First-principles data

Formula  Space group  System  Functional  Remark  Average lattice thermal conductivity at 600 K from the Boltzmann transport equation with r2SCAN+U [W/m-K]  κ_lat along the lowest-conductivity axis (T = 600 K, BTE, r²SCAN+U) [W/m-K]  κL,max/κL,min at 600 K from the r²SCAN+U phonon BTE
nickel tellurite  Pnma  temperature: 600  Boltzmann equation in r2SCAN+U  without scattering by spins  2.44  2.30  1.17
CuNiV₄O₁₂  P1̄  temperature: 600  Boltzmann equation in r2SCAN+U  without scattering by spins  2.58  1.57  2.26